Ru(EtCp)(dmpd) adsorbed on Ru(10-15) precovered with 5.9 O per nm², 1.69 nm² cell, dmpd: 2,4-dimethylpentadienyl
functional: rev-vdW-DF2
remark: the layer rearranges into a higher form than its reference, and a lower one may exist; the search may have missed a lower arrangement of the layer
net Bader charge on the adsorbate: 0.23 e
work function change on adsorption: -1.37 eV
highest harmonic wavenumber of the adsorbate: 3153 cm-1

chd adsorbed on Rh(111) precovered with 1.9 (EtCp) per nm², 1.57 nm² cell, chd: 1,3-cyclohexadiene
functional: rev-vdW-DF2
net Bader charge on the adsorbate: -0.26 e
work function change on adsorption: -0.07 eV
highest harmonic wavenumber of the adsorbate: 3034 cm-1

H on tetragonal MoSi2(112), Si-terminated and precovered with 9.7 CO fragments/nm², 1.24 nm² cell
functional: rev-vdW-DF2
remark: the surface itself rearranges; the layer rearranges into a lower form than its reference; may include a further rebuilding of the surface
net Bader charge on the adsorbate: -0.57 e
work function change on adsorption: 0.08 eV
highest harmonic wavenumber of the adsorbate: 2116 cm-1

CH2 adsorbed on Mo(110) precovered with 2.3 (EtCp) per nm², 1.75 nm² cell
functional: rev-vdW-DF2
net Bader charge on the adsorbate: -0.82 e
work function change on adsorption: 0.05 eV
highest harmonic wavenumber of the adsorbate: 2901 cm-1